Simulation summary

We ran HSE06 + SOC on Sb for Ge in plane 2 (site 4, with 4 Ge as neighbours) at a contact of amorphous Ti0.50(Si,Ge)0.50 on Si0.5Ge0.5, sample 15 and found that its ΔE_seg (bulk reference) is -1.10 eV and its electron SBH shift is -0.572 eV.
We ran MP2 (PySCF) on the insertion reaction of AlF with the H3Ge-Cl bond and found that its complex binding energy is 14.64 kJ/mol, its energy barrier of the insertion reaction is 67.42 kJ/mol and its net energy change from reactants to products is -179.36 kJ/mol.
When the GaH + H3Si–OH insertion reaction is calculated with CCSD(T) at the basis limit, the complex binding energy is 20.10 kJ/mol, the energy barrier of the insertion reaction is 64.95 kJ/mol and the net energy change from reactants to products is -56.93 kJ/mol.
We ran PET-MAD (a learned potential) on C hopping along C(for Si³⁺)-C(for O)-C(for Si⁴⁺) at a Si(111)/SiO2 interface, model A (across 40: Si-O-Si 159°) at -1.0% strain and found that its energy difference for the hop (final minus initial) is 0.000 eV and its activation energy for migration is 3.74 eV.
When an amorphous Ti0.62(Si,Ge)0.38 contact on Si0.5Ge0.5 (sample 3) with the Ge atom at site 3 of layer 3 (coordinated to 1 Ti, 1 Ge and 2 Si) replaced by S is calculated with HSE06 + SOC, the ΔE_seg (bulk reference) is -2.40 eV and the electron SBH shift is -0.514 eV.
We ran PET-MAD (a learned potential) on oxygen on a monolayer of Al on Ti on Al(111) at -1.3% strain and found that its O chemisorption energy at 1/4 ML is -5.25 eV, its incremental adsorption energy of O from 1/4 to 1/2 ML coverage is -5.38 eV, its differential O chemisorption energy (1/2 → 1 ML) is -6.06 eV and its surface-normal vibrational wavenumber of O at 1/4 ML is 384 cm-1.
We ran HSE06 + SOC on Se_Si in the film at the a-Ti0.50Si0.50/Si interface (wide sample 2, site 1, coordination: 2 Ti, 4 Si) and found that its ΔE_seg (bulk reference) is -1.82 eV and its electron SBH shift is 0.0309 eV.
We ran B3LYP-D4 (Psi4) on the reaction of HF2Si-OSiF3 with two HF molecules and found that its energy barrier is 0.323 eV and its energy of products relative to reactants is -0.110 eV.
When B substituting for Si on the film side of the a-Ti0.33(Si,Ge)0.67/Si0.5Ge0.5 contact (site 2, coordinated to 2 Ti, 1 Ge and 2 Si, sample 2) is calculated with HSE06 + SOC, the ΔE_seg (bulk reference) is -0.416 eV and the electron SBH shift is 0.0379 eV.
We ran r2SCAN (our DFT code, on a learned potential's structure, mesh ang: 32) on the Σ17(530) Cu GB with S_Cu at the loose site and found that its E_seg per defect is -0.635 eV and its γ_GB is 0.678 J m-2.
When Ga hop along O–Y–O (Y for Si⁴⁺, Si(110)/SiO2 interface, model C, ε = +4.5%, around site 2, θ(Si–O–Si) = 123°, 140°) is calculated with PET-MAD (a learned potential), the energy difference for the hop (final minus initial) is 0.117 eV and the activation energy for migration is 0.168 eV.
We ran r2SCAN (our DFT code, on a learned potential's structure) on a Σ = 3 (111) boundary in elemental molybdenum and found that its area-specific resistance is 0.7579 fΩ m².
We ran r2SCAN (VASP, on a learned potential's structure, coarse mesh) on Rh Σ11(113) GB + S_Rh at the loose site and found that its E_seg per defect is -0.958 eV and its γ_GB is -0.788 J m-2.
When a Σ5(310) Cu grain boundary with C at interstitial site 2 and O at the loose substitutional site is calculated with LDA (SIESTA, on a learned potential's structure, single-ζ), the area-specific resistance is 1.490 fΩ m².
We ran a tunnelling model on r2SCAN (VASP, relaxed) on B in a void of the film (site 2, with 1 Ti and 3 Si as neighbours) at a contact of amorphous Ti0.50Si0.50 on Si, sample 1 and found that its log₁₀ of contact resistivity ρ_c in Ω-cm² is -8.60.
When interstitial P in the amorphous film of an a-Ti0.50(Si,Ge)0.50/Si0.5Ge0.5 contact (site 2, 2 Ti, 3 Ge and 1 Si neighbors, sample 17) is calculated with PET-MAD (a learned potential, unrelaxed), the ΔE_seg (bulk reference) is 1.39 eV.
When antimony migrating along the Si(0)-Si(III)-O linkage at the +0.4% strained interface between (001) silicon and SiO2 (model B, entry 5, 2.34 Å Si-Si bond, 137° Si-O-Si angle) is calculated with HSE06 (VASP, on a learned potential's structure), the energy difference for the hop (final minus initial) is 1.25 eV and the activation energy for migration is 1.79 eV.
When H hopping along Si⁰-Si¹⁺-CH2(for O) at a Si(110)/SiO2 interface, model H (entry 22: Si-Si 2.38 Å, Si-O-Si 132°) at +3.0% strain is calculated with PET-MAD (a learned potential), the energy difference for the hop (final minus initial) is 0.525 eV and the activation energy for migration is 1.35 eV.
We ran LDA (SIESTA, on a learned potential's structure, single-ζ) on Cu Σ9(221) GB + V_Cu (loose site) + V_Cu (tight site) and found that its area-specific resistance is 0.182 fΩ m².
We ran a tunnelling model on r2SCAN (VASP, relaxed, spin orbit: False) on Sn in a void on the film side of the a-Ti0.50Si0.50/Si interface (sample 25, site 2, coordinated by 2 Ti and 7 Si) and found that its log₁₀ of contact resistivity ρ_c in Ω-cm² is -9.31.
When B_Si at the a-Zr0.50Si0.50/Si contact (plane 3, site 1, 4 Si neighbours, sample 1) is calculated with r2SCAN (VASP, relaxed), the ΔE_seg (bulk reference) is -0.344 eV, the electron SBH shift is 0.469 eV and the volume increase due to the dopant is -12.2 Å^3.
We ran a tunnelling model on r2SCAN (VASP, relaxed) on Se for Si in plane 1 (site 1, with 4 Si as neighbours) at a contact of amorphous Ni0.50Si0.50 on Si, sample 3 and found that its log₁₀ of contact resistivity ρ_c in Ω-cm² is -9.37.
When gallium migration along the Si⁰–Si³⁺–O pathway in model A of the interface between (110) silicon and SiO2 (entry 34, with Si–Si bond length 2.42 Å and Si–O–Si bond angle 143°) under an applied strain of +2.0% is calculated with PET-MAD (a learned potential), the energy difference for the hop (final minus initial) is 0.967 eV and the activation energy for migration is 0.967 eV.
When the Al(OH) + H3Si–SiH3 insertion reaction is calculated with CCSD(T) (PySCF, jul-cc-pV(D+d)Z), the energy barrier of the insertion reaction is 161.58 kJ/mol, the net energy change from reactants to products is -52.60 kJ/mol and the S–T gap of the attacking species is 287.70 kJ/mol.